DFT results

Q: What does HISS give for Al on Hf's site in HfO2 (space group Pca21) (net spin 2 μB at charge +1 and 1 μB at charge 0) (remark: the same atoms are lower as another defect; such barriers missed their lab check, and real ones can be far lower)?
A: The hole capture barrier Eb (classical, CCD, initial charge state q = 0) is 0.03 eV and the hole capture barrier from Marcus theory (initial charge state 0) is 0.03 eV.

Task: estimate the r²SCAN+rVV10 result for the reaction H* + H* → H2(g) (recombinative desorption) at two bonded surface atoms (Al-H and As-H) on otherwise adsorbate-free GaAs(110) surface (1.35 nm² cell) (remark: this method missed its lab check on barriers; a higher saddle may lie on the way).
Answer: reaction barrier 1.23 eV and Ea,rev (from adsorbed products) 1.04 eV

Q: What does RPBE-D3//r²SCAN+rVV10 give for HNMe2 adsorbed on zinc-blende ZnS(110), with one H2S for each top Zn, a third of them split into SH and H (coverage 0.82 per nm², intact) (remark: not checked against measurements; the surface is metastable, as it has a lower form; at best metastable, as a reacted form is lower in r2SCAN+rVV10)?
A: The E_ads (negative for stable adsorption) is -0.42 eV.

Q: What does PBEsol on r²SCAN geometries give for dissolved W in trigonal Ni₂Al₃ (space group P3̄m1) (rich limits set by the pure elements or spontaneous vacancies, ignoring other compounds) (remark: the same calculation in r2SCAN missed its lab check)?
A: The activation energy for Al-vacancy-mediated diffusion at equilibrium under Ni-rich conditions, referenced to the most stable site is 2.97 eV and the equilibrium activation energy Q for diffusion via Al vacancies in the Al-rich limit, measured from its lowest-energy site is 4.26 eV.

Task: estimate the r2SCAN result for Al_Si at the coincidence-site interface between C54 TiSi₂(001) and wz-AlN(0001̄) terminated by N (substituting for Si 0.9 Å from the interface plane, one solute atom per 0.79 nm², matched at 4:9 surface cells, rotated by 0.1°, AlN strained by 2.5% and 1.9%, with a the shortest axis and c the longest) (remark: not checked against measurements; an idealized interface, with no sites tried inside the AlN).
Answer: E_seg vs. substitutional solute in bulk TiSi₂ (E_seg < 0: segregation favored) -0.55 eV

Q: What does r²SCAN+rVV10 give for the band of the antisymmetric W-C stretch of C bonded to O and W (one mode per cell) at the reacting site after the step W(CO)6 → W(CO)5* + CO* on uncovered (110) face of molybdenum (1.1 nm² cell) (remark: such values missed their lab check in r2SCAN+rVV10; the product may have lower forms)?
A: The harm. freq. is 414 cm⁻¹.

Task: estimate the r²SCAN ΔSCF on r²SCAN+rVV10 geometries result for a C atom (bonded to 2 H, O and C; C-O 1.45 Å, C-C 1.51 Å; one of 2 alike) of intact adsorbed Si(OEt)4 on bare β-Si3N4(0001) (coverage 0.67 per nm²) (remark: not checked against measurements; the surface is metastable, as it has a lower form; partly dissociated, with a bond stretched by over 18%).
Answer: shift in C 1s binding energy relative to C bonded to 2 H, O and C in gas-phase Si(OEt)4 (TEOS) 0.08 eV, initial-state part of the C 1s shift (relative to C bonded to 2 H, O and C in gaseous Si(OEt)4) 1.20 eV and final-state (screening) part of the C 1s shift (relative to C bonded to 2 H, O and C in gaseous Si(OEt)4) -1.12 eV

Task: estimate the r²SCAN+rVV10 result for the Co monomer on Ta(110) with a quarter of the first-layer atoms replaced by Ru (remark: this method missed its lab check on metal adatoms; the added element's arrangement is assumed).
Answer: adatom binding energy relative to the free atom (negative = bound) -4.461 eV

Task: estimate the LAK on r²SCAN geometries result for a Ga atom (bonded to 5 O; 2.80 Å from the defect) at interstitial H (charge +1; as a hydroxyl; nearest metals Ga at 2.5 Å, Ga at 2.5 Å, Ga at 2.8 Å, Ga at 2.8 Å and In at 3.0 Å) in amorphous In-Ga-Zn-O (In:Ga:Zn = 1:4:1) (remark: such values missed their lab check; a learned potential made the glass).
Answer: C_Q (e²qQ/h) of ⁷¹Ga -9.5 MHz

Q: What does B3LYP-D4/C-PCM give for the aqueous-phase TS2 for H₃O⁺ acid hydrolysis of the Si-O bond in the SiO₂ model cluster Si(OH)F₂-OSiH₃ (4 further explicit waters, etchant at 1 mol/L, associative path; at this point: H transfer)?
A: The length of the Si–O bond to the leaving group is 1.645 Å and the absolute value of the imaginary frequency is 296 cm⁻¹.

Task: estimate the HSE06 on r²SCAN geometries result for an O atom (bonded to 3 Ga; 3.40 Å from the defect) at an O vacancy (charge 0; the missing O was bonded to 3 Ga; nearest metals Ga at 1.5 Å, Ga at 1.7 Å, Ga at 2.4 Å, Ga at 3.1 Å and Ga at 3.4 Å) in amorphous oxide of Ga and Zn in the atomic ratio 5:1 (remark: such values missed their lab check; a learned potential made the glass).
Answer: NQCC C_Q for ¹⁷O 5.89 MHz

Task: estimate the r²SCAN+rVV10 result for one CO2 molecule in amorphous GeSe2 (at one cell's lowest site, centred 2.96 Å from the nearest atom of the undisturbed glass, closest contact O to Se 3.05 Å) (remark: not checked against measurements; a learned potential made the glass).
Answer: solution energy (relative to the free gas, negative if bound) -0.27 eV and zero-point energy (ZPE) contribution to the energy of solution 0.02 eV